hydroxylated α-Al₂O₃(0001) slab bearing 15.3 bridging OH per square nanometer of surface, band of the O-H stretch of OH bonded to Hf (3 modes per cell) at the reacting site before the step O-H* + O-Hf(OH)3* → (O)2Hf(OH)2* + H2O (earlier: HfCl4 binds at O-H and loses Cl as HCl, then H2O replaces the grafted group's Cl with OH, releasing HCl (three times)), cell covering 1.4 square nanometres
functional: rev-vdW-DF2
remark: such values missed their lab check in r2SCAN+rVV10
ω_harm (intensity-weighted mean): 3730 cm⁻¹

In transport along the Σ11 (113)/[1-10] symmetric tilt grain boundary in face-centred cubic Cu
functional: r2SCAN
remark: this method missed its lab check
E_seg relative to the most stable bulk Cu site (negative = bound): -0.38 eV